Calculated properties

orthorhombic RuNi₃(100) surface in Pmmn, orthorhombic, 4.1-Å-thick slab by optB88-vdW → E_vac − EF 5.18 eV
nisbite (nickel diantimonide), (010) surface plane, 9.5-Å-thick slab by LDA → DOS within ~0.2 eV of EF 0.526 states/eV per atom